| Compound | Symmetry | System | Functional | Remark | Electron effective mass [m_e] |
|---|---|---|---|---|---|
| ZnCdTe2 | P-4m2 | - | LMBJ | - | 0.15 |
| C₂₀H₁₀Cl₈O₄ | P1̄, no. 2 | - | HSE06+D3(BJ) | doubtful | 2.16 |
| GeSe₂ | P4₁2₁2, no. 92 | - | mBJ | - | 0.68 |
| C2HgN2 | I-42d | - | HSE06+D3 | - | 1.34 |
| Mg5Zn3S8 | Pm | - | DFT-PBEsol | - | 0.22 |
| Pb₇STe₆ | R3̄m, no. 166 | - | DFT-PBEsol | doubtful | 0.12 |
| C2H6Zn | P21/c | - | rMGGAC | doubtful | 1.12 |
| C₆H₁₄N₂ | P2₁/c, no. 14 | - | r2SCAN+D3(BJ) | - | 1.20 |
| Li₂InICl₂ | I4̄2m, no. 121 | - | DFT-r2SCAN | - | 0.60 |
| HgCl | I4/mmm | - | HSE06+D3 | - | 0.62 |
| half-Heusler TiPtGe | F4̄3m, no. 216 | uniaxial [110] strain of +0.75% | DFT-HSE06 | doubtful | 1.56 |
| CuS₂O₇ | P1̄, no. 2 | P = 9 GPa | LDA+U | doubtful | 4.31 |